Simulation summary

HSE06 run on BiGa2S4 (space group P4/nnc), Br on S's site finished: charge-state transition level (+/−) referenced to the VBM = 2.31 eV, charge-state transition level (+/−) under the CBM = 0.98 eV
RPA+ on HSE06's orbitals run on bixbyite yttria, migration of the zinc interstitial, q = +2 (remark: this method missed its lab check) finished: 3D migration barrier = 0.73 eV